Calculated properties

ωB97M-V/SMD//B3LYP-D4 gives MoO₂(OH)–OMoO₂OH + H2O (aqueous Mo–O cleavage, MoO₃ cluster model) (3 further explicit waters, in pure water, hydrolysis) (remark: this method missed its lab check; rough, as its top isn't a saddle; the metal has fewer neighbors than in many solids, so may react far more easily than its film; the metal may hold too few waters; ωB97M-V's barriers on metals are below measured ones; forms with a further bridge, which can be much lower, were left out) an in vacuo electronic energy contribution to the free energy of activation at 25 °C of -21.5 kJ mol⁻¹, a continuum solvation contribution to the Gibbs energy of activation at 25 °C of -20.3 kJ mol⁻¹, a contribution of the zero-point energy change to the free energy of activation at 25 °C of 12.8 kJ mol⁻¹, a thermal enthalpy correction to ΔG‡ (excluding ZPE) at 25 °C of -6.3 kJ mol⁻¹ and an entropic barrier −TΔS‡ at 25 °C of 60.7 kJ mol⁻¹.

HSE06+rVV10 on r²SCAN+rVV10 geometries gives Ti single atom on free-standing 1L 1H-MoS₂ with an opposite-face S divacancy at minimum separation, at 6% biaxial tensile strain (where it lands, in a periodic sheet of 79 atoms) a HOMO energy relative to the vacuum level on the atom's side of -5.91 eV and a LUMO energy referenced to vacuum at the atom-bearing face of -5.03 eV.

scalar-relativistic r²SCAN gives a pair of neutral O and Pt atoms in vacuum (lowest electronic state found, spin-unrestricted) a net number of unpaired electrons at 0.2 Å of 0.00, a net number of unpaired electrons at 0.25 Å of 0.00, a net number of unpaired electrons at 0.3 Å of 0.00, a net number of unpaired electrons at 0.35 Å of 2, a net number of unpaired electrons at 0.4 Å of 2 and a net number of unpaired electrons at 0.45 Å of 2.

HSE06 (partly with r²SCAN force constants) + T-matrix gives a substitutional Ir atom in silicon (neutral, 1 unpaired electron) (remark: not checked against measurements; leaves out scattering by the defect's spin or reorientation; rough, as its electronic state depends on the k-points) a resonant frequency of phonon–defect scattering of 1.7 THz.